DFT results

PET-OMat-S (machine-learned potential) gives ordered In0.5Ga2.5BP4 [R3m, #160] a volume per atom of 19 Å^3/atom.

r²SCAN gives SrPt3B [P4mm, #99] a volume per atom of 17 Å^3/atom.

MACE-MPA-0 (machine-learned potential) gives ordered Sn0.5Si6.5Pb [P-42m, #111] a volume per atom of 24 Å^3/atom.

LDA predicts that Ca2HgO3 [Immm] has a volume per atom of 13 Å^3/atom.